First-principles data

Formula	Symmetry	Case	Theory	Theoretical band gap [eV]	measured
Si5C3Ge2	I-4m2	+1.6% biaxial strain parallel to (001), zero out-of-plane strain	r2SCAN-L	0.00	-
Sr-Ca-Au-Ag compound SrCaAuAg	F-43m	-	HISS	0.00	-
In4TeSe2S	Cm	-1.5% biaxial strain in the (100) plane	r2SCAN+D3(BJ)	1.12	-
zinc-blende InSb	F-43m	under 1 GPa	TASK	0.51	InSb (zincblende, F-43m) at ambient pressure: band gap = 0.17 eV (300 K)
zirconium niobium arsenide (ZrNbAs)	I4/mmm	+1.6% biaxial strain parallel to (001), zero out-of-plane strain	DFT-PBEsol	0.00	-
ReO3-type ZrCaF6	-	biaxially strained by +2.4% in the (001) plane	AM05	6.79	-
Y3Bi5O4	C2	-	HSEsol	0.00	-
scandium aluminum oxide (Sc6Al2O)	Fm-3m	-	HSE03	0.00	-
strontium silver selenide (SrAg2Se2)	P-3m1	-	GW (G0W0 from r2SCAN)	1.53	-
AlInB2N4	Pm	lattice fixed to that of GaAlB2N4	DFT-HSE06	4.08	-
Ti6TeSe3	Amm2	-	r2SCAN+D3(BJ)	0.00	-
HgAu2SiS3Se	Cm	-	RS-DDH	1.25	-